First-principles data

According to PBEsol on HSE06 geometries, a Mo substitutional (Mo$_\text{Si}$) in diamond cubic Si (charge -1, spin 1/2, about D2d symmetry, nucleus: Si with 4 Si at 2.35 to 2.36 Å, 3.87 Å from the atom with the most spin, mean of 8 alike) has an atomic spin population (Voronoi partitioning) of 0.005 electrons. At the PBEsol on HSE06 geometries level, Cr on Si's site in 4H-SiC (P63mc) (4H polytype, charge +1, spin 1/2, on the hexagonal site of Si, about C1 symmetry, nucleus: Si with 4 C at 1.88 to 1.90 Å, 3.1 Å from the atom with the most spin, mean of 2 alike) shows an atomic spin population (Voronoi partitioning) of 0.014 electrons. According to HSE06 hybrid DFT, a defect pair of Si-site Mg and N-site O (Mg$_\text{Si}$–O$_\text{N}$) in β-Si$_{3}$N$_{4}$ (P6$_{3}$/m) (charge +1, spin 1, on the N site with 3 Si at a mean 1.74 Å, about C1 symmetry, nucleus: Si with 4 N at 1.71 to 1.74 Å, 4.12 Å from the atom with the most spin) has an atomic spin population (Voronoi partitioning) of -0.002 electrons, a l = 0 projected spin population in the atom's PAW sphere of -0.003 electrons, a p-projected spin magnetization within the atom's PAW sphere of -0.008 electrons and a d contribution to the site's PAW-sphere spin magnetisation of 0.005 electrons. At the r²SCAN on HSE06 geometries level, Mg on Si's site in alpha-quartz SiO2 (P3221) (charge -1, spin 1/2, about C1 symmetry, nucleus: Si with 4 O at 1.57 to 1.64 Å, 3.99 Å from the atom with the most spin) (remark: HSE06, which gave the structure, may spread the hole too far) shows an atomic spin population (Voronoi partitioning) of 0.000 electrons. According to DD-PBE0 on HSE06 geometries, La on Hf's site next to a vacancy of O in monoclinic HfO2 (P21/c) (charge 0, spin 1/2, on the O site with 3 Hf at a mean 2.08 Å, about C1 symmetry, nucleus: Hf with 6 O at 2.06 to 2.17 Å, with the most spin) has an atomic spin population (Voronoi partitioning) of 0.235 electrons. According to r²SCAN on HSE06 geometries, N on O's site in HfSiO4 (I41/amd) (charge 0, spin 1/2, about Cs symmetry, nucleus: O with 1 Si at 1.63 Å and 2 Hf at 2.11 to 2.28 Å, 2.82 Å from the atom with the most spin, mean of 2 alike) has an atomic spin population (Voronoi partitioning) of 0.024 electrons.